Computed values

compound; symmetry; case; theory; remark; result
WMo; P4/nmm; -; DFT (PBEsol); -; N(E) within ~0.4 eV of E_F 0.583 states/eV per atom
C₄OTi₅; Immm; -; MS-PBEl; doubtful: it includes the strain energy of another functional's geometry; formation enthalpy -1.28 eV atom⁻¹
AsRhSe; P2₁3; -; PET-OMAD-S (machine-learned potential); -; formation enthalpy -0.61 eV atom⁻¹
AsCrPd; P-62m; (10-10)-oriented surface, 16.8 Å slab; PBEsol+DMFT; -; "largest persistent d-electron local moment in the paramagnet 4.285 Bohr magnetons; largest instantaneous d-shell moment m_inst 4.380 Bohr magnetons"
IrO₄Rb₄; I4/m; -; HSE06 hybrid DFT; not the ground state; "theoretical largest spacing between adjacent energy levels near the Fermi level 2.238 eV; theoretical ε(lowest unoccupied) − ε(highest occupied) 2.238 eV; highest spin magnetic moment among all atomic sites 1.446 Bohr magnetons"
Au5In2Sb2; P-3m1; (11-20) surface, 6.1 Å film; r2SCAN meta-GGA; -; "average nearest-neighbor distance ⟨d_NN⟩ 2.737 angstrom; height difference between the highest and lowest nuclei in the film 4.540 angstrom; closest atom–atom distance 2.687 angstrom"
lithium metatitanate; C2/c; (010)-oriented surface, 4.3 Å slab; r2SCAN meta-GGA; -; VBM depth below vacuum 6.32 eV
GeMo₂Si₇W₂; Cm; neutral W-site vacancy (next to 2 Ge and 8 Si), relative to the pure elements, supercell of 36 atoms; vdW-DF3-opt1; doubtful: it includes the strain energy of another functional's geometry; E_f 2.72 eV
InLa₇; Fm-3m; Ga substitutional on In, substitution level 1/4; BEEF-vdW; -; N(E) within ~0.4 eV of E_F 1.592 states/eV per atom
TiSnPt2Se8; Cm; -; r2SCAN meta-GGA; doubtful: it includes the strain energy of another functional's geometry; formation enthalpy -0.64 eV atom⁻¹
Pt5S2Se6Te2; Cm; neutral Te vacancy (site 1 of 2), 30-atom cell; GFN1-xTB (tight binding); -; N(E) within ~0.4 eV of E_F 0.376 states/eV per atom
MnP-type MoAs; Pnma; -; HSEsol; -; volume per atom 15.6 Å³/atom
As₂Ba₃BiNa₃; -; (10-10) slab, about 7 Å thick, orientation given in the ordered crystal's axes, with calcium in place of the outermost barium; HLE17; -; E_vac − E_CBM 2.70 eV
PdAu2Sn2Sb2; C2/m; (110) surface, 11.8 Å film; r2SCAN meta-GGA; -; N(E) within ~0.2 eV of E_F 0.351 states/eV per atom
zircon-type scandium vanadate; -; Pb substitutional on Sc, 12.5% Pb-doped; AM05; -; "net spin magnetisation per cell 1 Bohr magnetons; highest spin magnetic moment among all atomic sites 0.258 Bohr magnetons"
Se₂Te; C2/m; freestanding sheet, thickness of 4 layers; HSE06+D3; -; electron effective mass m* 0.24 m₀
CoRuSi₂Ta₂; R-3m; (11-20)-oriented surface, 5.9 Å slab; r²SCAN+rVV10; -; N(E) within ~0.2 eV of E_F 0.781 states/eV per atom
Nb2Mo2CN3; P2/m; (110) surface, 7.6 Å film; r2SCAN meta-GGA; -; work function φ 3.70 eV
MgSr₅; P-62m; -; DFT (PBEsol); -; volume per atom 46.1 Å³/atom
AgPd₂Sr₂; P4/mbm; Pt substitutional on Pd, substitution level 1/12; DFT (PBEsol); -; N(E) within ~0.4 eV of E_F 0.445 states/eV per atom
Na₂NiO₄Sn; P2/m; neutral Na on the Ni site, relative to the pure elements, supercell of 32 atoms; DFT (PBEsol); -; E_f -1.50 eV
Ge₃O₉TiZr₂; P3; -; HSE06 hybrid DFT; -; "lattice parameter along the a axis 5.686 angstrom; cell parameter along the c axis 7.265 angstrom"
C₂MoTa₃; P3m1; -; v2-sregTM; -; N(E) within ~0.4 eV of E_F 0.334 states/eV per atom
Co₃Pt₅; P4/mmm; (110)-oriented surface, 9.5 Å slab; r2SCAN meta-GGA; -; net spin moment 1.01 Bohr magnetons per atom
Al₉Cu₄Ni₂; P-3m1; neutral Ni interstitial, calculated in a cell of 45 atoms; MS2; -; N(E) within ~0.4 eV of E_F 0.233 states/eV per atom
F₆InTiTl; Cm; -; r2SCAN meta-GGA; -; formation enthalpy -2.94 eV atom⁻¹
GeIrTa; Pnma; -; DFT (PBEsol); -; volume per atom 15.3 Å³/atom
BiHInRb; R3m; neutral Bi-site vacancy, calculated in a cell of 32 atoms; r²SCAN+D3(BJ); doubtful: the moment doesn't fit the electron count, so bands are partly filled on this k-mesh; "net spin magnetisation per cell 0.555 Bohr magnetons; highest spin magnetic moment among all atomic sites 0.019 Bohr magnetons"
Ag₂In₄LaPd; R-3m; -; r²SCAN+SOC; doubtful: it includes the strain energy of another functional's geometry; formation enthalpy -0.38 eV atom⁻¹
HfTaSe; P4/nmm; -; r²SCAN+rVV10; -; N(E) within ~0.2 eV of E_F 0.564 states/eV per atom
CrGe2; Pnma; (001) surface, 4.1 Å film; DFT (PBEsol); -; theoretical bandgap energy 0.00 eV
MoS₃Se₇Ta₄; R3m; neutral Se-site vacancy (site 6 of 7), calculated in a cell of 45 atoms; r²SCAN+SOC; -; N(E) within ~0.4 eV of E_F 0.470 states/eV per atom